Calculated properties

formula & space group & functional & result \\
\hline
Na4Sn2Si3O12 & R-3c & r2SCAN & theoretical minimum direct band gap 4.11 eV \\
Si: the Si(001) surface with 1 B, 2 P and 2 H added, and 2 Si removed, structure c8e555 & - & PBEsol & energy relative to the initial configuration -0.62 eV \\